Formula & Space group & Case & observed & Functional & Remark & Result \\
\hline
SrSn2Si2 & P-3m1 & +2.25% uniaxial strain along [0001], other dimensions held & - & GGA-PBE & doubtful & density of electronic states g(E) within roughly 0.2 eV on either side of the Fermi level 0.273 states/eV per atom \\
B3PSb2 & I-4m2 & - & - & PET-MAD-S 1.6 (machine-learned potential) & - & ΔHf 0.2 eV atom⁻¹ \\
MgAu3 & Pm-3m & - & - & AM05 & - & density of electronic states g(E) within roughly 0.2 eV on either side of the Fermi level 0.298 states/eV per atom \\
CaZrNP & R3m & - & - & PET-OMAD-S (machine-learned potential) & - & wavenumber of the lowest-lying optical phonon at the Brillouin zone centre (negative if imaginary) 140.7 1/cm \\
PHF2 & P2_12_12_1 & -2.25% biaxial strain in the (001) plane, other dimensions held & - & rev-vdW-DF2 & - & strain energy Es 1.198 meV per atom; mean in-plane normal stress in the tension-positive convention -0.640 GPa \\
W3MoS6Se2 & P3m1 & - & - & GFN1-xTB (tight binding) & - & calculated Eg 0.7 eV \\
SnGeSi3 & R3m & - & - & PET-OMat-S (machine-learned potential) & - & ΔHf 0.1 eV atom⁻¹ \\
diamond-cubic Ge & Fd-3m & - & shear modulus 56.4 GPa (treated as isotropic solid), Young's modulus 132 GPa, C11 128.5 GPa (300 K), C12 48 GPa (cubic, single crystal, 298 K), C44 66.66 GPa (single crystal, 298 K), Poisson's ratio 0.278 (diamond cubic, 125 to 375 K) & GGA-PBEsol & - & Hill-averaged shear modulus GH 47.20 GPa; modulus of elasticity (Hill average) 115.1 GPa; elastic stiffness coefficient c11 115.0 GPa; elastic stiffness coefficient c12 45.08 GPa; elastic stiffness coefficient c44 57.72 GPa; polycrystalline Poisson's ratio ν (Hill average) 0.219 \\